First-principles data

crystal & space group & system & functional & remark & result & expt. \\
\hline
HfSnZrTiS8 & P2/m, no. 10 & - & rev-vdW-DF2 & - & density of states within about 0.4 eV of the Fermi level 0.131 states/eV per atom & - \\
La2BiO2 & I4/mmm & - & vdW-DF & - & density of states within about 0.4 eV of the Fermi level 0.173 states/eV per atom & - \\
niobium tungsten molybdenum selenide (NbWMo2Se8) & Pmm2, no. 25 & neutral molybdenum vacancy (VMo) (site 1 of 2), 24-atom supercell & r2SCAN+D3(BJ) & - & density of states within about 0.4 eV of the Fermi level 0.553 states/eV per atom & - \\
V2W2MoC3N2 & Cm & S substituting for C (next to 2 Mo, 1 V and 3 W), 16.7% S & AM05 & - & density of states within about 0.4 eV of the Fermi level 0.247 states/eV per atom & - \\
A15 Nb3Ge & Pm-3n & W substituting for Nb, 1 in 24 & DFT-PBE & doubtful & density of states within about 0.4 eV of the Fermi level 0.975 states/eV per atom & - \\
Ba2SnNbO6 & P4/mmm & - & DFT-PBE & doubtful & density of states within about 0.4 eV of the Fermi level 0.161 states/eV per atom & - \\
covellite CuS & - & silver dopant on a copper site (AgCu) (3-fold site), with 16.7% silver & PBEsol+D3 & - & density of states within about 0.4 eV of the Fermi level 0.321 states/eV per atom & - \\
palladium nickel germanide (PdNiGe2) & Pmn2_1, no. 31 & (100) surface, 7.1 Å thick film & RPBE & - & density of states within about 0.4 eV of the Fermi level 0.505 states/eV per atom & - \\
MnFeCoPd3Ni6 & Pm & - & optB88-vdW & - & density of states within about 0.4 eV of the Fermi level 1.073 states/eV per atom; spin polarisation near the Fermi level -53.14 %; largest spin moment on one atom 3.491 μB & - \\
Hf3ZrN4 & P4/mmm & - & DFT (r2SCAN) & - & density of states within about 0.4 eV of the Fermi level 0.307 states/eV per atom & - \\
intermetallic TiMoAl6 & C2/m, no. 12 & vanadium dopant on a molybdenum site, site fraction 1/6 & DFT (r2SCAN) & - & density of states within about 0.4 eV of the Fermi level 0.254 states/eV per atom & - \\
intermetallic Mg3Bi & Pm-3m, no. 221 & cadmium dopant on a bismuth site (CdBi), with 12.5% cadmium & DFT-PBE & - & density of states within about 0.4 eV of the Fermi level 0.378 states/eV per atom & - \\
lithium carbide (LiC6) & Cmmm, no. 65 & oxygen dopant on a carbon site (OC), site fraction 1/24 & DFT (r2SCAN) & - & density of states within about 0.4 eV of the Fermi level 0.101 states/eV per atom & - \\
Si2CGe & P-4m2 & neutral Li interstitial, 32-atom cell & DFT-PBEsol & - & density of states within about 0.4 eV of the Fermi level 0.194 states/eV per atom & - \\
tantalum molybdenum iridium silicide (TaMoIr2Si2) & Pmc2_1, no. 26 & - & DFT (r2SCAN) & - & density of states within about 0.4 eV of the Fermi level 0.358 states/eV per atom; spin polarisation near the Fermi level 0.08 %; largest spin moment on one atom 0.671 μB & - \\
intermetallic Li2AuCd & Fm-3m, no. 225 & - & r2SCAN+D3(BJ) & - & density of states within about 0.4 eV of the Fermi level 0.283 states/eV per atom & - \\
titanium chromium carbide (TiCrC2) & R-3m, no. 166 & neutral chromium vacancy (VCr), 28-atom supercell & r2SCAN+rVV10 & - & density of states within about 0.4 eV of the Fermi level 0.472 states/eV per atom & - \\
intermetallic FePt3 & Pmmm, no. 47 & - & DFT-PBE & - & density of states within about 0.4 eV of the Fermi level 1.043 states/eV per atom; spin polarisation near the Fermi level -11.69 %; largest spin moment on one atom 3.106 μB & FePt3 (Cu3Au type, Pm-3m): ordered moment 3.3 μB (for Fe, atomically ordered, neutron diffraction) \\
In3PSb2 & P3m1, no. 156 & neutral antimony vacancy (VSb) (site 1 of 2), 24-atom supercell & DFT-PBEsol & - & density of states within about 0.4 eV of the Fermi level 0.190 states/eV per atom & - \\
alpha-Ta2C & - & neutral tantalum vacancy (VTa), 27-atom simulation cell, -1.5% equibiaxial strain parallel to (0001) & DFT-PBEsol & - & density of states within about 0.4 eV of the Fermi level 0.388 states/eV per atom & - \\
tetragonal WSi2 & I4/mmm, no. 139 & tantalum dopant on a tungsten site (TaW), biaxial ε_∥ = -3.6% on (001), doping level 1/9 & DFT-PBE & - & density of states within about 0.4 eV of the Fermi level 0.184 states/eV per atom & - \\
intermetallic TiCu & Amm2, no. 38 & - & DFT-PBEsol & - & density of states within about 0.4 eV of the Fermi level 1.022 states/eV per atom & - \\
yttrium aluminum silicide (YAlSi) & Cmcm, no. 63 & - & DFT-PBEsol & - & density of states within about 0.4 eV of the Fermi level 0.308 states/eV per atom & - \\
tantalum selenide (TaSe2) & P6_3/mmc, no. 194 & - & optB88-vdW & doubtful & density of states within about 0.4 eV of the Fermi level 0.650 states/eV per atom & - \\
scandium nitride (ScN) & I4/mmm, no. 139 & oxygen dopant on a nitrogen site (ON), biaxial ε_∥ = -1% on (001), doping level 1/16 & DFT-PBE & - & density of states within about 0.4 eV of the Fermi level 0.069 states/eV per atom & - \\
2H-NbS2 & - & neutral boron interstitial defect (B(i)), 24-atom supercell & GFN1-xTB (tight binding) & - & density of states within about 0.4 eV of the Fermi level 0.699 states/eV per atom & - \\
Ta3Nb3CN5 & P4mm & Se substituting for N (site 4 of 5), 20% Se & DFT-PBEsol & - & density of states within about 0.4 eV of the Fermi level 0.420 states/eV per atom & - \\
A15 V3Si & Pm-3n, no. 223 & zinc dopant on a silicon site (Zn(Si)), with 12.5% zinc & DFT-PBE & doubtful & density of states within about 0.4 eV of the Fermi level 1.211 states/eV per atom & - \\
In3AsSb2 & P-3m1 & Se substituting for As, 1 in 4 & PBE+D3(BJ) & doubtful & density of states within about 0.4 eV of the Fermi level 0.452 states/eV per atom & - \\
gallium germanide (Ga3Ge2) & R-3m, no. 166 & neutral gallium vacancy (VGa) (next to 6 Ga and 6 Ge), 35-atom supercell & DFT (r2SCAN) & - & density of states within about 0.4 eV of the Fermi level 0.409 states/eV per atom & - \\
YBaCuFeO5 & P4mm & N substituting for O (5-fold site), 5% N & DFT-PBEsol & doubtful & density of states within about 0.4 eV of the Fermi level 0.279 states/eV per atom; spin polarisation near the Fermi level -16.85 % & - \\
skutterudite CoP3 & - & tellurium dopant on a phosphorus site (TeP), with 4.17% tellurium & DFT-PBE & doubtful & density of states within about 0.4 eV of the Fermi level 0.169 states/eV per atom & - \\